DFT results

Crystal	Symmetry	System	Method	Remark	Result
an N dangling bond (backed by two Si) with Se in place of the N near the interface of Si4O5N2 on Si(001)	-	3.7 Å into the amorphous Si4O5N2 from interface 2	hybrid DFT (HSE06)	one site in one model; not checked against measurements	passivation reaction energy (negative if exothermic) exchanging atoms with trigonal Se and N2 molecules (Fermi level at mid-gap of Si) -0.73 eV
α-Ga$_2$O$_3$	R-3c	W$_{\mathrm{Ga}}$ defect, charge +3, no free-carrier scattering, 1e20 defects/cm³, averaged over directions	PBEsol (partly with r²SCAN force constants) + T-matrix and Boltzmann transport	the same calculation in r2SCAN missed its lab check on dopants that give free carriers; the defect's scattering is probably a little low	κ$_{lat}$(200 K) 17.0 W/m·K; κ$_{lat}$(400 K) 8.80 W/m·K; κ$_{lat}$(600 K) 6.16 W/m·K